Calculations on TaSiP2 (Amm2) with DFT (PBEsol) yield a ΔEf of -0.41 eV/atom.

Calculations on Ba4CoCuO6 (C2/m) with r2SCAN+rVV10 yield a ΔEf of -2.32 eV/atom.

Calculations on AlPTe3Se (P1) with r2SCAN+rVV10 yield a ΔEf of -0.19 eV/atom.

Calculations on Mg5SSe3Te (R3m) with r2SCAN+rVV10 (remark: doubtful: it includes the strain energy of another functional's geometry) yield a ΔEf of -1.39 eV/atom.

With r2SCAN-L, we obtain for Mg4RhNi (P4/mmm) a ΔEf of -0.26 eV/atom.

With SCAN, we obtain for Mg3Y3IrSi2 (P-62m) (remark: doubtful: it includes the strain energy of another functional's geometry) a ΔEf of -0.75 eV/atom.

With hybrid DFT (HSE06), we obtain for CaAgF4 (I4/mcm) a ΔEf of -2.52 eV/atom.

With vdW-DF3-opt2, we obtain for Pb2Sn2S3Te (Amm2) a ΔEf of -0.52 eV/atom.

Calculations on Ba2N2I (C2/c) with DFT (PBEsol) yield a ΔEf of -1.18 eV/atom.

Calculations on Mg4ZnSe2Te3 (R3m) with LAK (remark: doubtful: it includes the strain energy of another functional's geometry) yield a ΔEf of -1.00 eV/atom.

Calculations on ZrV2CN2 (Imm2) with hybrid DFT (HSE06) (remark: doubtful: it includes the strain energy of another functional's geometry) yield a ΔEf of -1.01 eV/atom.

Calculations on NaZnSeH (R-3m) with r2SCAN+SOC yield a ΔEf of -0.71 eV/atom.

With PET-OMAD-S (machine-learned potential), we obtain for Sc3GaSe4Te2 (C2) a ΔEf of -1.17 eV/atom.

With r2SCAN+SOC, we obtain for Ca3Hf2ZrBi6 (C2/m) (remark: doubtful: it includes the strain energy of another functional's geometry) a ΔEf of -0.64 eV/atom.

With DFT (r2SCAN), we obtain for Cs2BrClF4 (P2/m) a ΔEf of -1.89 eV/atom.

Calculations on Lu2NO (R-3m) with DFT (r2SCAN) yield a ΔEf of -2.59 eV/atom.

With DFT (PBEsol), we obtain for Ti2Nb2N3 (C2/m) a ΔEf of -1.47 eV/atom.

With hybrid DFT (HSE06), we obtain for Sc4Bi2AsTe (Cmmm) a ΔEf of -1.16 eV/atom.

With hybrid DFT (HSE06), we obtain for Ba3GaO5 (I4/mcm) a ΔEf of -2.24 eV/atom.

With DFT (LDA), we obtain for Zr3In2Ga (P4/mmm) a ΔEf of -0.49 eV/atom.

With PET-OMAD-S (machine-learned potential), we obtain for CaAg3Au2 (Imm2) a ΔEf of -0.30 eV/atom.

With TM, we obtain for Ta3Mo3Sb2 (R32) a ΔEf of -0.20 eV/atom.

Calculations on HfTa3Pd2Sb6 (Fmm2) with r2SCAN+SOC yield a ΔEf of -0.22 eV/atom.

Calculations on AlGeO3 (P-31m) with optPBE-vdW yield a ΔEf of -2.45 eV/atom.